First-principles data

transition-state theory on r²SCAN+rVV10 predicts that a single Hf adatom at a close-packed step of Cu(100) (remark: this method missed its lab check on barriers; the adatom is metastable, as it's lower once it enters or rearranges the surface; the prefactor is assumed, and may be tenfold off) has a push-out rate per path for descending the step at 25 °C of 7.8e+07 s⁻¹, a push-out rate per path for descending the step at 100 °C of 5.8e+08 s⁻¹, a push-out rate per path for descending the step at 250 °C of 5.8e+09 s⁻¹ and a push-out rate per path for descending the step at 400 °C of 2.1e+10 s⁻¹.

transition-state theory on r²SCAN+rVV10 predicts that an individual Sb adatom at the Au(111) B-step with triangular microfacets (remark: this method missed its lab check on barriers; the prefactor is assumed, and may be tenfold off) has a push-out rate per path for descending the step at 25 °C of 4.1e+08 s⁻¹, a push-out rate per path for descending the step at 100 °C of 2.4e+09 s⁻¹, a push-out rate per path for descending the step at 250 °C of 1.8e+10 s⁻¹ and a push-out rate per path for descending the step at 400 °C of 5.3e+10 s⁻¹.